Q: What does DFT-r2SCAN give for BeSiP₂ (Pna2₁)?
A: The bulk modulus B is 99 GPa.